First-principles data

RbLiSnBrCl5 [P1] by SCAN (remark: doubtful: it includes the strain energy of another functional's geometry) => energy of mixing from RbLiSnCl6 and RbLiSnBr6 in the P312 structure -0.727 meV/atom
RbLiSnBr$_{5}$Cl [No. 1] by r2SCAN50 (remark: doubtful: it includes the strain energy of another functional's geometry) => energy of mixing from RbLiSnCl6 and RbLiSnBr6 in the P312 structure 0.131 meV/atom